Computed values

low-density amorphous structure of InGaZnO$_{4}$ at 5.24 grams per cubic centimetre, In atom (neighbours O at 2.08, 2.12, 2.16, 2.16 and 2.22 Å; nearest metal Ga at 2.89 Å; 4.59 Å from the defect) at an O vacancy (charge +1; the missing O was bonded to 1 In and 2 Zn; nearest metals Zn at 2.0 Å, In at 2.2 Å, Zn at 2.9 Å, Ga at 3.1 Å and Ga at 3.3 Å) by HSE06 on r2SCAN geometries (remark: a learned potential made the glass; it may ionize in a larger cell; this form is never the stable one in HSE06) -> s-orbital spin population in the atom's PAW sphere 0.020 electrons, p component of the local spin magnetization in the PAW sphere 0.005 electrons, d-orbital spin population in the atom's PAW sphere 0.000 electrons